First-principles data

At the rev-vdW-DF2 level, MoOBr_ads on molybdenum (321) (remark: some starts fell apart, so it may be short-lived) shows a ΔZPVE on adsorption of 0.04 eV, a Bader charge on the adsorbate (net) of -1.16 e, a ΔΦ_ads at an area of 1.11 nm² per adsorbate of 0.00 eV and a largest harmonic frequency of the adsorbed species of 505 cm⁻¹.